Calculated properties

crystal, symmetry, functional, result
Gd3MoO7, "P2_12_12_1, orthorhombic", "r2SCAN+DMFT at 600 K, paramagnetic", maximum instantaneous local moment along a single axis (DMFT) 1.62 Bohr magnetons; largest PM-state long-lived site magnetic moment along one axis calculated with DMFT 0.85 Bohr magnetons
NiO5Ti2, "Cmcm, orthorhombic", "PBEsol+DMFT at 600 K, paramagnetic", maximum instantaneous local moment along a single axis (DMFT) 1.90 Bohr magnetons; largest PM-state long-lived site magnetic moment along one axis calculated with DMFT 1.85 Bohr magnetons; PM-state E_gap (DMFT) 2.3 eV
F3Mn, "C2/c, monoclinic", "PBEsol+DMFT at 600 K, paramagnetic", maximum instantaneous local moment along a single axis (DMFT) 3.97 Bohr magnetons; largest PM-state long-lived site magnetic moment along one axis calculated with DMFT 3.92 Bohr magnetons; DMFT band gap in the paramagnetic phase 2.7 eV
LaNiO6RuSr, "Pc, monoclinic", "PBEsol+DMFT at 600 K, paramagnetic", maximum instantaneous local moment along a single axis (DMFT) 2.77 Bohr magnetons; largest PM-state long-lived site magnetic moment along one axis calculated with DMFT 2.48 Bohr magnetons; DMFT band gap in the paramagnetic phase 1.5 eV